Q: What does PET-OMAD-S (machine-learned potential) give for MgIrCu$_{2}$ in P4/mmm?
A: The polycrystalline shear modulus in the Voigt-Reuss-Hill approximation is 63.98 GPa, the E$_{VRH}$ is 168.2 GPa, the second-order elastic constant C$_{11}$ is 194.7 GPa, the second-order elastic constant C$_{12}$ is 122.7 GPa, the second-order elastic constant C$_{13}$ is 130.9 GPa and the second-order elastic constant C$_{33}$ is 200.2 GPa.

Task: estimate the DFT-PBEsol result for Au$_{5}$SiP in P4/mmm.
Answer: formation energy from the elements 0.15 eV/atom

Task: estimate the DFT-PBEsol result for ZnCd$_{3}$S$_{3}$Se in Pm.
Answer: formation energy from the elements -0.65 eV/atom

Task: estimate the hybrid DFT (HSE06) result for AlNaSiSe$_{4}$ in I$\bar{4}$.
Answer: calculated band-gap energy 3.80 eV

Task: estimate the DFT-PBEsol result for CoMn in P4/mmm (remark: doubtful: it relaxed to a cell whose proportions differ from the given one's by over 8%).
Answer: calculated band-gap energy 0.00 eV

Q: What does DFT (LDA) give for Pt$_{2}$PdFe in P4/mmm (under uniaxial strain of -1.5% in the [110] direction)?
A: The net spin moment is 1.04 μB per atom.

Q: What does hybrid DFT (HSE06) give for Cd2SnHgS2Te2 in Cm (remark: doubtful: the cell and its end members may not have kept one structure)?
A: The E$_{mix}$ (ref. CdHgSTe and CdSnSTe, both Cm) is 38.89 meV atom⁻¹.

Q: What does PBEsol+SOC give for EuIrGe2 in R-3m?
A: The calculated band-gap energy is 0.00 eV.